DFT results

Calculations on a C atom (in C2H5S; bonded to 3 H and C) of reacted EtSH (split into C2H5S (on Hf) and H (on O)) on bare, unpassivated amorphous HfO₂ (adsorbed at an areal density of 0.84/nm²) with r²SCAN ΔSCF on r²SCAN+rVV10 geometries (remark: its lab check passed, but had no case like this; one small patch, and a learned potential made the glass; other products may be lower) yield a core-level C 1s binding energy (from the vacuum level of the adsorbate-free surface, calibrated to one measured line) of 289.73 eV.